Computed values

According to r2SCAN meta-GGA, a Ga atom (bonded to 4 O; 2.95 Å from the defect) at an O vacancy holding one H (charge +1; as H on metal; the missing O was bonded to 1 In, 2 Ga and 1 Zn; nearest metals Ga at 1.9 Å, Ga at 2.2 Å, In at 2.3 Å, Zn at 2.5 Å and Ga at 3.0 Å) in low-density a-InGaZnO4 model with ρ = 4.75 g·cm⁻³ (remark: such values missed their lab check; a learned potential made the glass) has a ⁷¹Ga quadrupolar coupling constant C_Q of -14.2 MHz and a quadrupolar asymmetry parameter ηQ of 0.63.
According to DFT-LDA, Pca2₁ HfO2 with 6.25% Al on cation sites, compensated by vacancies on 1.56% of O sites (-1% biaxial strain relative to the polar phase's (111) plane, lowest-energy orientation for this phase, one Hf30Al2O63 SQS cell) (remark: not checked against measurements) has a calculated band gap Eg (counting any defect levels) of 3.87 eV.
According to RPBE on r2SCAN geometries, Hf migration by the vacancy mechanism in HfN [Fm-3m] (self-diffusion) (remark: not checked against measurements; activation energies built on it missed their lab check) has an activation energy for migration in three dimensions of 4.42 eV.
According to r2SCAN+rVV10//rev-vdW-DF2, surface-bound SiH2CH3 on (210)-oriented TiSi (silicon termination, axial lengths b < c < a) (remark: the same calculation in rev-vdW-DF2 missed its lab check) has a formation energy E_f with respect to gaseous CH4, SiH4 and H2 of -0.87 eV.
At the HSE06-D3(BJ)//r2SCAN+rVV10 level, the reaction O-H* + Zr(NMe2)4 → O-Zr(NMe2)3* + HNMe2 (Zr(NMe2)4 = tetrakis(dimethylamido)zirconium) at a full inhibitor layer of acetic acid (bound by AcOH + OH* → C2H3O2* + H2O; 3.4 per nm²), less one molecule per cell, on amorphous SiO2 with 4.1 OH per nm² (1.45 nm² cell) (remark: not checked against measurements; from a constrained structure, not a true saddle; one patch of a glass that a learned potential made; the slab has a lower form) shows an apparent activation energy relative to the separated reactants of -0.86 eV and a transition-state energy relative to the adsorbed state of 0.05 eV.
According to PBEsol ΔSCF on r2SCAN geometries, a H–Al defect pair (H(i)–Al(C)) in cubic diamond (carbon) (charge 0, atom: C with 3 C at 1.49 to 1.52 Å and 1 Al at 1.72 Å, 1.7 Å from the defect) (remark: such values missed their lab check) has a binding-energy shift of the C 1s photoemission peak from its position in the defect-free material of -1.93 eV.
According to PBEsol on r2SCAN geometries, substitutional copper on an tungsten site in a-W2N (site-averaged) (remark: not checked against measurements; a learned potential made the glass) has a substitutional formation energy referenced to bulk Cu and bulk W of 0.46 eV.
According to DFT (PBEsol), perovskite SrTiO3 ((001) film clamped to the lattice of SrRuO3, space group Cc, pseudocubic axes a ≤ b, single domain at 0 K and fixed strain) (remark: the same calculation in r2SCAN+rVV10 missed its lab check; functionals disagree on how polar it is; seems to include a switch that may be irreversible; the cell is polar, so this may be a frozen ferroelectric's response; its symmetry isn't settled; r2SCAN+rVV10 missed a lab check of how strain shifts anatase's soft mode; omits the quantum motion that keeps real SrTiO3 non-polar) has a polarisation response to a 1 MV/cm field normal to the film, in the more polarisable sense of 30.84 μC/cm² and an out-of-plane energy storage density at 1 MV/cm (softer polarity) of 5.54 J/cm³.
At the r2SCAN-D4//PBE0-D3(BJ) level, the gas-phase reaction TiMe4 + H2S → TiMe3(SH) + CH4 (remark: not checked against measurements) shows an enthalpy of reaction at 298 K of -139.7 kJ/mol.
At the DFT-LDA level, polar orthorhombic (Pca21) ZrO2 with Ba on 3.12% of the cation sites and Ta on 6.25% of the cation sites (stress-free, one quasi-random Zr29Ta2BaO64 cell) (remark: not checked against measurements) shows a BH of 210 GPa and an arithmetic mean of the Voigt and Reuss shear moduli of 103 GPa.
According to ωB97M-V//PBE0-D3(BJ), the gas-phase reaction Pt(MeCp)Me3 → Pt(MeCp)Me2 + Me (remark: not checked against measurements) has a BDE at 298 K of 217.3 kJ/mol, a G(products) − G(reactants) at 298 K and 1 bar of 165 kJ/mol, a G(products) − G(reactants) at 500 K and 1 bar of 129 kJ/mol and a G(products) − G(reactants) at 700 K and 1 bar of 94 kJ/mol.
According to ωB97M(2)//PBE0-D3(BJ), the gas-phase reaction Sn(hmds)2 + NH3 → Sn(NH2)(hmds) + SiMe3(NHSiMe3) (hmds: bis(trimethylsilyl)amido) (remark: not checked against measurements) has an enthalpy of reaction at 298 K of 3.4 kJ/mol.
At the RPBE level, W_3/β-Mo2N(001) (bare surface) (lowest-lying isomer found, unreacted with the support) (remark: the same calculation in r2SCAN+rVV10 missed its lab check; rests on an intact structure that is metastable against reacting with the surface) shows a per-atom dissociation energy of the supported cluster into isolated adatoms of 0.64 eV, an adatom detachment energy (one atom, final state an isolated adatom) of 1.24 eV, an energy per atom above the bulk-metal reference of 2.30 eV and a per-atom atomisation energy of the adsorbed cluster into gas-phase atoms, leaving the clean slab of 5.35 eV.
According to r2SCAN meta-GGA, wurtzite Al0.75Sc0.25N alloyed with Zn and Si at 2.08% and 2.08% of the cation sites, respectively (no applied stress, one SQS realization with cell contents Al34Sc12SiZnN48, uniformly poled (one domain)) (remark: the same calculation in r2SCAN+rVV10 missed its lab check) has a piezoelectric strain constant d33 of 12.7 pm/V, a piezoelectric strain constant d31 of -4.8 pm/V, a piezoelectric strain constant d15 of -2.6 pm/V and a d33,f with in-plane substrate clamping, along c of 8.04 pm/V.
According to transition-state theory on r2SCAN+rVV10, the reaction RuO4 → RuO4* (between the inhibitors) at a full inhibitor layer of CF3COOH (bound by CF3COOH → C2O2F3* + ½ H2; 6.3 per nm²) on Ru(0001) (clean surface) (1.57 nm² supercell, gas pressure 10 Pa) (remark: not checked against measurements; from a constrained structure, not a true saddle; the inhibitors move aside, over an unknown barrier; the top may be a constrained point on the way into the layer; with estimated vibrations) has a lg(A/s⁻¹) for the forward reaction of the adsorbed reactant, T = 250 °C of 12.1 and a log10 of the forward rate constant from the adsorbed state (s⁻¹) at 250 °C of -13.1.
According to HSE06 hybrid DFT, Ir replacing Si in 4H-silicon carbide (hexagonal Si site, spin moment 1 μB in charge state 0 and 2 μB in charge state -1) (remark: such values missed their lab check) has a Franck–Condon relaxation energy in charge state 0 after a vertical transition from charge state -1 of 0.29 eV, a Huang–Rhys factor in charge state 0, starting from the geometry of charge state -1 of 4.2, an effective vibrational quantum ħΩ at charge 0 along the generalized coordinate Q between charge states 0 and -1 of 58 meV, a Franck–Condon relaxation energy in charge state -1 after a vertical transition from charge state 0 of 0.29 eV, a Huang–Rhys factor in charge state -1, starting from the geometry of charge state 0 of 4.2 and an effective vibrational quantum ħΩ at charge -1 along the generalized coordinate Q between charge states 0 and -1 of 60 meV.
At the r2SCAN meta-GGA level, orthorhombic TiSi2 (titanium disilicide) [Fddd, no. 70] (C54-type structure, setting with b < a < c, sheared along [100] on the (001) plane, remaining stresses relaxed to zero) shows a change in volume when sheared to 1.4% strain of 0.0 %, a change in volume when sheared to 3.5% strain of 0.0 %, a change in volume when sheared to 7% strain of 0.0 %, a change in volume when sheared to 10.5% strain of 0.0 %, a change in volume when sheared to 14% strain of 0.0 % and a change in volume when sheared to 17.5% strain of 0.0 %.
According to transition-state theory on rev-vdW-DF2//r2SCAN+rVV10, the reaction [C6H5N]H* + CoCp2 → [C6H5N]Co(C5H5)* + CpH (CoCp2 = bis(cyclopentadienyl)cobalt) at a full inhibitor layer of aniline (bound by aniline → C6H6N* + ½ H2; 2.0 per nm²) on bare Co(0001) (1.47 nm² cell, gas at 10 Pa) (remark: not checked against measurements; a spectator ligand has slipped on or left its metal; its electronic state is in doubt; with estimated vibrations) has a log10 of the site-normalized net reaction rate in s⁻¹ at 150 °C, with competing channels neglected of -11.3, a log10 of the site-normalized net reaction rate in s⁻¹ at 250 °C, with competing channels neglected of -9.4 and a log10 of the site-normalized net reaction rate in s⁻¹ at 350 °C, with competing channels neglected of -8.1.
At the r2SCAN meta-GGA level, interstitial H in a non-crystalline In-Ga-Zn mixed oxide (In:Ga:Zn = 1:3:6 by moles of metal) (EF at the CBM, referenced to ½H2) (remark: a learned potential made the glass; not checked against measurements; some of its traps are shallow in r2SCAN, and may ionise in a larger cell) shows a SD of E_form over sites (charge state -1) of 0.39 eV.
According to PBEsol at r2SCAN's lattice, P replacing Hf in monoclinic hafnium oxide (charge +1, C1 symmetry, local vibrational mode: the 2nd highest of 4) (remark: its lab check passed, but had no case like this) has an ω_harm of 981 cm⁻¹.
According to r2SCAN meta-GGA, an O atom (bonded to 3 In; to 3 In and 1 Zn without the defect; 3.00 Å from the defect) at an O vacancy (charge 0; the missing O was bonded to 3 In; nearest metals In at 1.3 Å, In at 1.9 Å, In at 2.5 Å, In at 3.6 Å and In at 3.6 Å) in amorphous In-Ga-Zn oxide (In:Ga:Zn = 10:1:1) (remark: not checked against measurements; a learned potential made the glass; includes a lasting rearrangement of the glass; with the core hole its sign may differ) has an initial-state chemical shift of the O 1s binding energy from its mean in the defect-free film of -0.41 eV and a defect-induced initial-state shift in the O 1s binding energy of the same atom of -0.12 eV.
At the HSE06 on r2SCAN+rVV10 geometries level, wurtzite AlN alloyed with Mg and Ti at 25% and 25% of the cation sites, respectively (fully relaxed, one Al24Mg12Ti12N48 SQS, uniform switching through the layered hexagonal (P6_3/mmc) structure) shows a calculated band gap Eg (at the transition state) of 2.07 eV.
At the r2SCAN+rVV10 level, the Mo monomer on a monolayer of Cu strained pseudomorphically to Rh(111) (remark: not checked against measurements; the adatom is metastable, as it's lower once it enters or rearranges the surface; it may sink or react before it hops; it's partly embedded in the top layer; the slab's magnetism may be an artefact; the added element's arrangement is assumed) shows a surface migration energy by the hopping mechanism, easiest direction of 0.605 eV.
At the HSE06 ΔSCF on r2SCAN geometries level, a hydroxyl's O at interstitial H (charge +1) in a-In–Ga–Zn–O with cation ratio In:Ga:Zn = 2:2:1 (remark: a learned potential made the glass; without the cell's charged background, about 0.2 eV higher per unit of positive charge; some sites include a lasting rearrangement of the glass) shows a chemical shift of the O 1s binding energy with respect to its average in the defect-free film, averaged over the 4 O atoms bound to 2 In and 1 Zn of 1.10 eV, an O 1s core-level shift (CLS) averaged over the 3 sites with 3 In as bonded neighbours and referenced to the mean O binding energy in the defect-free film of 1.34 eV, a chemical shift of the O 1s binding energy with respect to its average in the defect-free film, averaged over the 5 O atoms bound to 1 In and 1 Ga of 1.19 eV, a mean O 1s core-level binding-energy shift over the 4 sites bonded to 1 In, 1 Ga and 1 Zn (relative to the O mean in the defect-free film) of 1.87 eV and a chemical shift of the O 1s binding energy with respect to its average in the defect-free film, averaged over the 3 O atoms bound to 1 In and 1 Zn of 1.09 eV.